formula & space group & case & measured & theory & result \\
\hline
α-tungsten monoboride & I4$_1$/amd, tetragonal & - & WB (β, orthorhombic Bf CrB-type, Cmcm): Young's modulus = 608 GPa & DFT-PBEsol & density of electronic states g(E) within roughly 0.2 eV on either side of the Fermi level 0.306 states/eV per atom; VRH shear modulus G 217.0 GPa; Young's modulus (Voigt–Reuss–Hill average) 542.7 GPa; elastic constant C$_{11}$ 591.5 GPa; elastic constant C$_{12}$ 247.0 GPa; elastic constant C$_{13}$ 243.9 GPa \\
CaF2-type cobalt disilicide & - & P = 8 GPa & CoSi2 (Fm-3m) at ambient pressure: plasma energy = 5.8 eV (optical) & AM05 & density of electronic states g(E) within roughly 0.2 eV on either side of the Fermi level 0.322 states/eV per atom; ⟨v$_F$⟩ 7.771 10⁵ m/s; unscreened plasma energy averaged over polarisation directions 6.642 eV; orientationally averaged ρλ figure of merit 8.980 10⁻¹⁶ Ω m² \\